DFT results

V$_{2}$IrC (11$\bar{2}$0) (space group No. 160), 8.5 Å thin film / DFT (r2SCAN) / average nearest-neighbor distance: 2.107 angstrom / separation of the film's two opposite outermost atomic planes: 7.288 angstrom / separation of the closest pair of atoms: 1.959 angstrom
Pt$_{2}$Pd$_{8}$Bi (100) (space group No. 12), 6.9 Å thin film / DFT (r2SCAN) / average nearest-neighbor distance: 2.687 angstrom / separation of the film's two opposite outermost atomic planes: 5.853 angstrom / separation of the closest pair of atoms: 2.650 angstrom
MgPtIn (110) (space group No. 216), 6.7 Å thin film / DFT (r2SCAN) / average nearest-neighbor distance: 2.673 angstrom / separation of the film's two opposite outermost atomic planes: 4.358 angstrom / separation of the closest pair of atoms: 2.647 angstrom
AsP$_{3}$ (space group No. 6), nanosheet, 1L / r2SCAN+D3(BJ) / average nearest-neighbor distance: 2.273 angstrom / out-of-plane distance between the outermost atoms: 1.333 angstrom / unit-cell edge length a: 3.343 angstrom / length of lattice vector b: 5.784 angstrom
Cs$_{3}$ReO$_{4}$ (100) (space group No. 121), 6.7 Å thin film / DFT (r2SCAN) / average nearest-neighbor distance: 2.227 angstrom / separation of the film's two opposite outermost atomic planes: 5.059 angstrom / separation of the closest pair of atoms: 1.800 angstrom
Hf$_{2}$VCN$_{2}$ (11$\bar{2}$0) (space group No. 156), 6.3 Å thin film / DFT (r2SCAN) / average nearest-neighbor distance: 2.046 angstrom / separation of the film's two opposite outermost atomic planes: 4.731 angstrom / separation of the closest pair of atoms: 1.904 angstrom
KAuTe$_{2}$ (100) (space group No. 127), 4.0 Å thin film / hybrid DFT (HSE06) / average nearest-neighbor distance: 2.901 angstrom / separation of the film's two opposite outermost atomic planes: 2.228 angstrom / separation of the closest pair of atoms: 2.659 angstrom
ZrAuZn$_{2}$, (110)-oriented film, approximately 9 Å thick, with Ga on the outermost Zn sites / DFT (PBEsol) / average nearest-neighbor distance: 2.735 angstrom / out-of-plane distance between the outermost atoms: 7.485 angstrom / substituent–host nearest-neighbor distance in the film: 2.752 angstrom
Ga$_{3}$AlPSb$_{3}$ (11$\bar{2}$0) (space group No. 156), 8.4 Å thin film / hybrid DFT (HSE06) / average nearest-neighbor distance: 2.518 angstrom / separation of the film's two opposite outermost atomic planes: 7.102 angstrom / separation of the closest pair of atoms: 2.296 angstrom
Sr$_{2}$PdAg (010) (space group No. 11), 4.6 Å thin film / DFT (r2SCAN) / average nearest-neighbor distance: 2.843 angstrom / separation of the film's two opposite outermost atomic planes: 2.625 angstrom / separation of the closest pair of atoms: 2.714 angstrom
SrMnZrN$_{3}$ (001) (space group No. 11), 14.6 Å thin film / DFT (PBEsol) / average nearest-neighbor distance: 2.044 angstrom / separation of the film's two opposite outermost atomic planes: 12.33 angstrom / separation of the closest pair of atoms: 1.773 angstrom
Y$_{3}$Ge$_{2}$ (101) (space group No. 127), 5.5 Å thin film / DFT (r2SCAN) / average nearest-neighbor distance: 2.791 angstrom / separation of the film's two opposite outermost atomic planes: 4.453 angstrom / separation of the closest pair of atoms: 2.553 angstrom
KGeF$_{3}$ (100) (space group No. 11), 13.5 Å thin film / hybrid DFT (HSE06) / average nearest-neighbor distance: 2.011 angstrom / separation of the film's two opposite outermost atomic planes: 11.80 angstrom / separation of the closest pair of atoms: 1.827 angstrom
HfTi$_{5}$Ga$_{6}$ (001) (space group No. 71), 6.0 Å thin film / DFT (r2SCAN) / average nearest-neighbor distance: 2.804 angstrom / separation of the film's two opposite outermost atomic planes: 4.111 angstrom / separation of the closest pair of atoms: 2.786 angstrom
WMo$_{2}$Ge$_{6}$ (100) (space group No. 69), 4.7 Å thin film / DFT (r2SCAN) / average nearest-neighbor distance: 2.632 angstrom / separation of the film's two opposite outermost atomic planes: 3.193 angstrom / separation of the closest pair of atoms: 2.618 angstrom
GaP (space group R-3m), (0001) surface, 12.7 Å film / DFT (r2SCAN) / average nearest-neighbor distance: 2.320 angstrom / separation of the film's two opposite outermost atomic planes: 10.35 angstrom / separation of the closest pair of atoms: 2.272 angstrom